| compound | symmetry | method | result |
|---|---|---|---|
| WNbAl6 | No. 12 | DFT (PBEsol) | density 5.967 g/cm³; mean distance to the nearest neighbour 2.683 Å; lattice constant a 9.210 Å; lattice constant b 3.859 Å; lattice constant c 7.526 Å; β of the conventional cell 114.1 ° |
| SnSi2O6 | No. 21 | DFT (PBE) | density 3.018 g/cm³; mean distance to the nearest neighbour 1.661 Å; lattice constant a 5.239 Å; lattice constant b 9.622 Å; lattice constant c 5.913 Å; mean distance from the Sn site to its 4 nearest neighbours 1.944 Å |